With r2SCAN+rVV10, without spin-orbit coupling, averaged at 300 K, over all directions, we obtain for monoclinic As2Se3 (P21/c) a mean hole mass of 0.79 mₑ.
Calculations on Cd₂AsBr (I4̄2d, No. 122) with r2SCAN+rVV10, averaged at 300 K yield a mean hole mass of 1.05 mₑ.
With r2SCAN, averaged at 300 K, over all directions, we obtain for Na₃Li₂SbO₅ (C2/m, No. 12) a mean hole mass of 5.58 mₑ.
With r2SCAN+rVV10, without spin-orbit coupling, averaged at 300 K, over all directions, we obtain for the palladium sulfide PdS₂ (R3̄m, No. 166) a mean hole mass of 1.39 mₑ.
With r2SCAN+rVV10, without spin-orbit coupling, averaged at 300 K, we obtain for CsKS (F-43m) a mean hole mass of 2.03 mₑ.
With r2SCAN+rVV10, averaged at 300 K, we obtain for Ba₃Sn₂O₅S₂ (I4/mmm, No. 139) a mean hole mass of 0.97 mₑ.
Calculations on K₄TeO₅ (P1̄, No. 2) with r2SCAN, averaged at 300 K, over all directions yield a mean hole mass of 9.05 mₑ.
Calculations on the thallium cobalt manganese oxide Tl₂CoMnO₆ (R3, No. 146) with r2SCAN+U, averaged at 300 K yield a mean hole mass of 1.40 mₑ.
With r2SCAN+rVV10, averaged at 300 K, we obtain for CdZnInOF₅ (Cmmm, No. 65) a mean hole mass of 3.23 mₑ.
With r2SCAN+rVV10, without spin-orbit coupling, averaged at 300 K, over all directions, we obtain for Mg4Se3S (R3m) a mean hole mass of 1.39 mₑ.
Calculations on Sr₄Sb₂Se (I4̄2d, No. 122) with r2SCAN+rVV10, without spin-orbit coupling, averaged at 300 K yield a mean hole mass of 0.57 mₑ.
With r2SCAN, averaged at 300 K, over all directions, we obtain for Rb₄TeO₅ (P1̄, No. 2) a mean hole mass of 7.14 mₑ.